First-principles data

Within r2SCAN with half a core hole, an O atom (neighbours Ga at 1.85 Å (which has 4 O), Ga at 1.89 Å (5 O), Ga at 1.92 Å (5 O)) in glassy Ga2O3 (pristine, quenched model 6, 1 eV broadening, energies calibrated against the measured ZnO peak) (remark: not checked against measurements; a learned potential made the glass) is found to have a maximum cross-section σ_max of the 1st of 4 O K-edge absorption peaks of 0.90 Mb, an oxygen K-edge photoabsorption cross section at peak 2 of 4 of 0.85 Mb, a peak absorption cross section σ_peak at the oxygen K edge (3rd peak out of 4) of 1.14 Mb and an O K-edge absorption cross section at the 4th of 4 peaks of 0.52 Mb.

An In atom (neighbours O at 2.05, 2.08, 2.09, 2.14 and 2.29 Å; nearest metal Ga at 3.03 Å; 2.59 Å from the defect) at an O vacancy (charge +2; the missing O was bonded to 1 In, 1 Ga and 1 Zn; nearest metals Zn at 1.8 Å, Ga at 2.0 Å, In at 2.6 Å, In at 3.3 Å and In at 3.4 Å) in amorphous In-Ga-Zn oxide (In:Ga:Zn = 3:1:2) was studied in LAK ΔSCF on r2SCAN geometries (remark: not checked against measurements; a learned potential made the glass; the structure isn't a minimum in HSE06; without the cell's charged background, about 0.2 eV higher per unit of positive charge), where its In 3d BE shift vs. mean In BE of the defect-free film equals 0.30 eV.

the cleavage of AlI3* into AlI2* and I* on the Al/Cu-terminated (101) surface of θ-phase CuAl2 was studied in harmonic transition-state theory on r2SCAN+rVV10//rev-vdW-DF2 (remark: the same calculation in rev-vdW-DF2 missed its lab check on barriers), where its decadic logarithm of the forward rate coefficient in s⁻¹ at 200 °C equals 12.5, its decadic logarithm of the forward rate coefficient in s⁻¹ at 300 °C equals 12.4, its decadic logarithm of the forward rate coefficient in s⁻¹ at 400 °C equals 12.4, its common logarithm of the rate constant of the back reaction in s⁻¹ per site, at 300 °C and unit coverages equals 11.2 and its log10 γ at 300 °C, γ = reaction probability per gas-surface collision equals 0.0.

Within r2SCAN meta-GGA, a substitutional fluorine impurity (F_O) in an amorphous oxide of In and Ga in the atomic ratio 1:1 (O site, first coordination shell in the undefected structure: 2 Ga (1.88, 1.90 Å) + 1 In (2.18 Å)) (remark: a learned potential made the glass; not checked against measurements; one site in one model; one of its charges may have a lower form; a lower form exists; may include the glass's own relaxation; it settled at another place or with other bonds) is found to have a (+/-) defect level below the bottom of the conduction band of -1.04 eV.

Within PBEsol on r2SCAN+rVV10 geometries, a free-standing (010) film of 6 cation layers cut from polar orthorhombic (Pca21) HfO2 (polar axis c, 2×1 cell, bare, doped with 1 Ti for Hf per 53 Å² cell, dopants in the second cation layer at the face with the higher vacuum level before doping) (remark: not checked against measurements) is found to have a solution energy relative to rutile TiO2 and monoclinic HfO2 of -0.318 eV per Ti and a vacuum-level shift on doping at the face where the level was initially higher minus that at the face where it was initially lower of -0.13 eV.

Within TASK on r2SCAN geometries, La-doped cubic SrTiO3 (Pm-3m) with 6.25% of the Sr sites substituted (1.0×10²¹ cm⁻³) (periodically repeated neutral dopants, lattice constants fixed at the undoped r2SCAN values, no SOC) (remark: the same calculation in HSE06 missed its lab check; forms that distort the whole host were lower) is found to have a computed doping-induced change in the separation of the host-like conduction and valence band edges of 0.131 eV.

Within LAK on r2SCAN geometries, an O atom (bonded to 1 In and 2 Ga; 3.32 Å from the defect) at interstitial H (charge -1; as a hydroxyl; nearest metals In at 2.6 Å, In at 2.6 Å, Ga at 2.7 Å, Ga at 2.8 Å and Ga at 3.0 Å) in amorphous In-Ga-Zn oxide (In:Ga:Zn = 1:2:1) (remark: such values missed their lab check; a learned potential made the glass; metals trap two of the electrons, and in HSE06 such forms are almost never as stable as charge +1; includes a lasting rearrangement of the glass) is found to have a ¹⁷O quadrupole coupling constant (C_Q) of 4.69 MHz.

Within r2SCAN meta-GGA, Cd on a lattice site (Cd_Cu) in Cu (copper) (space group Fm-3m, No. 225) (remark: not checked against measurements) is found to have a Cd defect formation energy (reference: elemental bulk Cd) of 0.56 eV.

Au on Te's site in α-TeO2 (space group P41212) was studied in r2SCAN with HSE06 band edges (remark: a further charge may be stable), where its maximum stable charge state, q_max equals 1 e.

Within r2SCAN meta-GGA, a Zn atom (with a share of the trapped electrons; neighbours O at 2.05, 2.06 and 2.14 Å; nearest metal Zn at 2.42 Å; 3.67 Å from the defect) at interstitial H (charge -1; as a hydroxyl; nearest metals Zn at 2.3 Å, Zn at 2.3 Å, Zn at 2.4 Å, Zn at 2.6 Å and Zn at 2.9 Å) in amorphous ternary oxide containing gallium and zinc in a mole ratio of 1 to 5 (remark: a learned potential made the glass; it may ionize in a larger cell; metals trap two of the electrons, and in HSE06 such forms are almost never as stable as charge +1; includes a lasting rearrangement of the glass) is found to have a number of s electrons gained within the atom's sphere on introducing the defect of 0.09.

V_N defect in the interface region of HfO2 on GaN(0001) (1.5-Å depth in GaN relative to interface 1, (0001) (Ga-polar) GaN face adjoining HfO2, bonded to 4 Ga atoms) was studied in HSE06 hybrid DFT (remark: one site in one model), where its total spin moment in charge state -3 equals 0.00 μ_B and its shortest Ga-Ga distance across the vacancy in charge state -3 equals 2.63 angstrom.

Within HSE06 hybrid DFT, a substitutional N impurity at the O site (N_O) in ZrSiO4 (zirconium silicate) (space group I4_1/amd, No. 141) (charge +2, spin 1/2, about C1 symmetry, nucleus: O with 1 Si at 1.60 Å and 2 Zr at 2.15 to 2.35 Å, 2.5 Å from the atom with the most spin) (remark: a lower, rearranged state exists) is found to have a p-orbital spin population in the atom's PAW sphere of 0.040 electrons.